First-principles data

MS1 run on TiTa₂Mo₆ (P-31m) finished: computed energy band gap = 0.0 eV
PBEsol0 run on Ba2ZrPbO6 (Fm-3m), -0.5% uniaxial strain along [111] finished: computed energy band gap = 4.6 eV
HISS run on AuSn₂ (Fm-3m) finished: computed energy band gap = 0.0 eV [lab value: AuSn2 (Pbca): band gap 0 eV (a metal, no gap)]
HSE run on AlB₂PAs₂ (Imm2), under uniaxial strain of +3.6% in the [010] direction, other dimensions fixed finished: computed energy band gap = 1.3 eV